Calculated properties

Within ωB97M-V//ωB97X-D3(BJ), gaseous Ir(C2H5)Cl2 (remark: a species has a lower, rearranged form) is found to have a ground-state spin degeneracy 2S+1 of 3.

Within ωB97M-V//ωB97X-D3(BJ), gaseous Co(SiH3)(CO) (name: carbonyl(silyl)cobalt) is found to have a spin degeneracy of the electronic ground state of 3.

Within ωB97M-V//ωB97X-D3(BJ), gaseous RhCl4⁺ (cation of: rhodium tetrachloride) is found to have a spin degeneracy of the electronic ground state of 1.

Within ωB97M-V//ωB97X-D3(BJ), gaseous CoCl(CO)2⁻ (anion of: dicarbonylchlorocobalt) (remark: spin-contaminated) is found to have a spin degeneracy of the electronic ground state of 2.